| formula | symmetry | system | theory | remark | result |
|---|---|---|---|---|---|
| amidinate-to-amidine conversion on Cu(111) (iPr-amd* + HCOOH* → HiPr-amd* + HCOO*) | - | HiPr-amd: N,N'-diisopropylacetamidine, iPr-amd: N,N'-diisopropylacetamidinate | harmonic transition-state theory on optB88-vdW//rev-vdW-DF2 | the same calculation in rev-vdW-DF2 missed its lab check on barriers | log10 of the forward rate constant in s⁻¹ at 200 °C, per site at unit coverages 11.6; log10 of the forward rate constant in s⁻¹ at 300 °C, per site at unit coverages 11.6; log10 of the forward rate constant in s⁻¹ at 400 °C, per site at unit coverages 11.5; log10(k_rev/s⁻¹) at 300 °C, per site at unit coverages 6.8 |
| CH3CNHCH3* → CH3CNHCH2* + H* on Ru(10-15) | - | - | optB88-vdW//rev-vdW-DF2 | the same calculation in rev-vdW-DF2 missed its lab check | transition-state energy relative to the adsorbed reactant 0.72 eV |
| single gas-phase pair of neutral La atoms | - | lowest electronic state found, relative to the separate atoms | scalar-relativistic PBE0 | not checked against measurements | interatomic potential at 2.4 Å -2.071 eV; interatomic potential at 2.6 Å -2.471 eV |
| gas-phase dissociative electron attachment e⁻ + SiMe2(tBu) → SiMe(tBu) + CH3⁻ | - | - | B2GP-PLYP-D3(BJ)//ωB97X-D3(BJ) | not checked against measurements | thermochemical threshold Eth(0 K) 2.78 eV |
| SiGe (F-43m) with Tl on 6.25% of the Ge sites (1.5×10²¹ cm⁻³) | - | ordered alloy, periodic array of neutral dopants, at the undoped r2SCAN lattice, no spin-orbit coupling | HSE06 on r2SCAN geometries | this method missed its lab check | optical effective mass of the undoped host at the same hole concentration in the rigid-band approximation 0.349 m_0; bare plasma frequency ωp of the pristine host under rigid-band p-type doping to the same carrier density 2.41 eV |
| monoclinic indium gallium zinc oxide InGaZnO4 | No. 10 | Au-for-Ga substitution (Au_Ga), Ga and Zn ordered in rows, charge +1, spin 1/2, about Cs symmetry, nucleus: In with 6 O at 2.13 to 2.23 Å, 4.85 Å from the atom with the most spin, mean of 2 alike | DD-PBE0 on HSE06 geometries | - | ∫(ρ↑ − ρ↓) dV over the atom's Voronoi cell 0.000 electrons |
| SiHCl3* → SiCl3* + H* on Rh(111) | - | - | harmonic transition-state theory on rev-vdW-DF2 | this method missed its lab check on barriers; it probably has a faster way to split; no saddle, as the path falls straight to the products | log10(kf/s⁻¹) at 200 °C 11.0; log10(kf/s⁻¹) at 300 °C 11.2; log10(kf/s⁻¹) at 400 °C 11.4; log10(k_rev/s⁻¹) at 300 °C, per site at unit coverages -4.1; log10 of the probability of reaction per surface impingement from the gas at 300 °C -0.4 |
| amorphous Ta2O5 surface bearing 4.7 OH groups per nm² | - | inhibitor layer of butylphosphonic acid (bound by BuPO3H2 + OH* → PC4H10O3* + H2O), 1.27 nm² cell, 0.8 molecules per nm² | r2SCAN+rVV10 | one patch of a glass that a learned potential made; sensitive to the site; the slab has a lower form | slab E_HOMO (vacuum level = 0) -6.73 eV; E_LUMO of the slab relative to E_vac -2.95 eV |
| Mg-substituted rutile TiO2 with interstitial hydrogen (16-f.u. supercell, 1 Mg_Ti, 2 H_i) | - | lowest arrangement found, stress-free, space group P1, the ideal rutile cell's axes a ≤ b, single domain at 0 K and fixed strain | PBEsol | the same calculation in r2SCAN+rVV10 missed its lab check; the rutile cell can't hold a distortion that may lower it; a very soft mode makes the permittivity uncertain along one axis; functionals disagree over twofold along one direction; functionals disagree on whether it's polar; the cell is polar, so this may be a frozen ferroelectric's response; undoped rutile TiO2 comes out much too soft | isotropic average of the static dielectric tensor 362; a-axis static dielectric constant 133; static εr along b 182; static k value in the c direction 770 |
| adsorbate-free GaN(10-10) | - | ordered monolayer of the thiol C18H38S (R-SH → RS* + H*, R = octadecyl, H* on a surface anion), 2.43 molecules per nm², 2 per cell | r2SCAN+rVV10 on rev-vdW-DF2 geometries | this kind of calculation missed its lab check; such changes were mostly too negative | WF shift vs. uncoated substrate (flat-band vacuum-level step) -0.75 eV |
| single adsorbed copper atom on (110)-oriented tungsten strained 3% in biaxial tension | - | - | r2SCAN+rVV10 | not checked against measurements | adatom migration barrier for hopping in the most favorable direction 0.355 eV |
| Hf(HCl)(NH2)Cl2 adsorbed on the Hf/N termination of HfN(100) | - | - | r2SCAN+rVV10//rev-vdW-DF2 | the same calculation in rev-vdW-DF2 missed its lab check; the program warned about an electronic state | ΔE_form (ref. Hf(s), HCl(g), NH3(g), H2(g)) -7.00 eV |